Ce<sub>6</sub>Mg<sub>23</sub>Ge (#225)
functional: r2SCAN
interband ε2 (3 eV): 11
interband ε2 (5 eV): 2.9

SrNi<sub>2</sub>B<sub>2</sub> (#63)
functional: r2SCAN
interband ε2 (3 eV): 9.3
interband ε2 (5 eV): 5.2

BaZnGa<sub>2</sub> (#166)
functional: r2SCAN
field gradient Vzz (Ba): -2.40 ×10²¹ V/m²
field gradient's asymmetry (Ba): 0.00
quadrupole coupling size (Ba): 13.7 MHz
highest NQR line (Ba): 6.85 MHz
field gradient Vzz (Zn): 4.25 ×10²¹ V/m²
field gradient's asymmetry (Zn): 0.00

SrPd<sub>2</sub>SnSi (#129)
functional: r2SCAN
unscreened plasma energy of free electrons: 4.77 eV
least unscreened plasma energy over polarisations: 2.70 eV
lowest plasmon: 12.85 eV
plasmonic quality −ε1/ε2 at 633 nm: 1.1
sunlight absorbed by an opaque piece: 33 %
daylight through a 10 nm film: 41 %

BiVO<sub>3</sub> (#14)
functional: r²SCAN+U
sizes of spin moments (with spin-orbit coupling, V): 1.53 μB

ScRuGa<sub>5</sub> (#123)
functional: r2SCAN
volume: 16.9 Å³ per atom

Li<sub>3</sub>ScSe<sub>3</sub> (#148)
functional: r2SCAN
volume: 20.4 Å³ per atom

BaRhCuSb<sub>2</sub> (#129)
functional: r2SCAN
states at Fermi level with spin-orbit coupling: 0.44 per eV per atom